Simulation summary

* CF2 on Cl-terminated Si0.5Ge0.5(100)-(2×1), with one Cl per dimer atom, molecular adsorption, coverage 0.82 nm⁻²: ωB97M-V//r2SCAN+rVV10 (remark: not checked against measurements; one random arrangement of the alloy; at best metastable, as a reacted form is lower in r2SCAN+rVV10) adsorption energy (negative if bound) -0.16 eV
* hexagonal ZnO (P63mc) with Zr substituting for 2.78% of the Zn atoms (1.2×10²¹ cm⁻³), periodic neutral impurities, r2SCAN lattice of the undoped host, spin-orbit coupling neglected: LAK on r2SCAN geometries (remark: the same calculation in HSE06 missed its lab check) theoretical change in the band gap (undoped host with as many electrons in jellium) -0.022 eV, rise of the absorption edge (undoped host with as many electrons in jellium) 1.842 eV, optical effective mass (undoped host with as many electrons in jellium) 0.561 m_e, unscreened plasma energy (undoped host with as many electrons in jellium) 2.41 eV
* sphalerite-type Al0.83Sc0.17N with Y occupying 4.17% of the cation sublattice, relaxed lattice parameters and positions (zero stress), one Al38Sc8Y2N48 SQS, no configurational averaging: r2SCAN+rVV10 effective coordination number of Al 4.0, mean bond length of Al 1.907 Å, effective coordination number of Sc 4.0, mean bond length of Sc 2.065 Å, effective coordination number of Y 4.0, mean bond length of Y 2.185 Å
* the second transition state in the aqueous cleavage of the Si-O bond of SiH(OSiH3)2-OSiH3 (a cluster model of hydrogen silsesquioxane) by OH⁻, 3 further explicit waters, etchant at 1 mol/L, associative path; at this point: Si-O breaks: B3LYP-D4/C-PCM Si-O distance (bond to the leaving group) 2.439 Å, magnitude of the imaginary frequency 113 cm-1
* rutile SnO2 (space group P42/mnm), Mg on Sn's site, charge 0, spin 1, about C2v symmetry, nucleus: Sn with 6 O at 1.99 to 2.18 Å, 2.18 Å from the atom with the most spin, mean of 2 alike: r2SCAN on HSE06 geometries net spin on the atom (in its Voronoi cell) -0.007 electrons
* amorphous indium gallium oxide with an atomic In:Ga ratio of 3:1, In atom (bonded to 6 O at 2.17 to 2.34 Å), quenched structure 2, no defects: HSE06 on r2SCAN geometries (remark: such values missed their lab check, which had only other elements; a learned potential made the glass) quadrupole coupling C_Q of ¹¹⁵In -70 MHz
* pair of neutral Ga and In atoms in vacuum, ΔE = E_pair − ΣE_atom, lowest electronic state identified: scalar-relativistic CCSD(T) (remark: not checked against measurements) interaction energy (1.4 Å apart) 27.82 eV, interaction energy (1.5 Å apart) 17.96 eV, interaction energy (1.6 Å apart) 11.54 eV, interaction energy (1.8 Å apart) 4.326 eV, interaction energy (2 Å apart) 1.055 eV, interaction energy (2.2 Å apart) -0.398 eV
* the aqueous equilibrium [Fe(CN)(H2O)5]²⁺ + CN⁻ ⇌ [Fe(CN)2(H2O)4]⁺ + H2O, ligand, in any protonation state: cyanide: ωB97M-V/SMD//B3LYP-D4 with no outer waters (remark: this method missed its lab check; the method's mean absolute error on like measurements is 8.1 log units) log10 of the binding constant at 25 °C 11.7, standard Gibbs energy of reaction at 25 °C -66.8 kJ/mol
* non-crystalline InGaZnO4 with 6.9 surface OH groups per square nanometer, reaction MoO2Cl2 → MoO2Cl* + Cl* at a full inhibitor layer of butanethiol (bound by BuSH + OH* → C4H9S* + H2O; 5.2 per nm²), less one molecule per cell,, A = 1.16 nm², P = 10 Pa: transition-state theory on optB88-vdW//r2SCAN+rVV10 (remark: not checked against measurements; from a constrained structure, not a true saddle; one patch of a glass that a learned potential made; the slab has a lower form; the top may be a constrained point on the way into the layer; with estimated vibrations) log10 of the rate constant of the reaction from the adsorbed state in s⁻¹ (400 °C) 12.8
* reaction RuO(PhEt)* → RuO* + PhEt* on Ru(10-15), PhEt: ethylbenzene: harmonic transition-state theory on RPBE//rev-vdW-DF2 (remark: the barrier may be too low, as DFT didn't follow the whole path) log10 of the forward rate constant in s⁻¹ (200 °C) 9.6, log10 of the forward rate constant in s⁻¹ (300 °C) 10.2, log10 of the forward rate constant in s⁻¹ (400 °C) 10.6, log10 of the backward rate constant in s⁻¹ (300 °C, per site at unit coverages) 6.5
* corundum (Al2O3), hydrogen substitutional on oxygen, [defect] = 1×10²⁰ cm⁻³, q = +1, ignoring scattering from mobile carriers: HSE06 (partly with r2SCAN force constants) + T-matrix and Boltzmann transport (remark: the same calculation in r2SCAN missed its lab check on dopants that give free carriers; the defect's scattering is probably a little low) mean phonon-defect scattering rate (2 THz) 0.30 ns⁻¹, mean phonon-defect scattering rate (3 THz) 1.6 ns⁻¹, mean phonon-defect scattering rate (4 THz) 5.2 ns⁻¹, mean phonon-defect scattering rate (6 THz) 30 ns⁻¹, mean phonon-defect scattering rate (8 THz) 64 ns⁻¹, mean phonon-defect scattering rate (12 THz) 92 ns⁻¹
* non-crystalline SiO2 with 4.1 surface OH groups per square nanometer, HfCl4 adsorbed on a full inhibitor layer of 1,2,4-triazole (bound by triazole + OH* → C2H2N3* + H2O; 3.4 per nm²), surface cell area 1.45 nm²: transition-state theory on rev-vdW-DF2//r2SCAN+rVV10 (remark: not checked against measurements; one patch of a glass that a learned potential made; the slab has a lower form; with estimated vibrations) Arrhenius activation energy of molecular desorption (250 °C) 1.35 eV, log10 of the rate constant of molecular desorption in s⁻¹ (150 °C) 1.9, log10 of the rate constant of molecular desorption in s⁻¹ (250 °C) 5.0, log10 of the rate constant of molecular desorption in s⁻¹ (350 °C) 7.1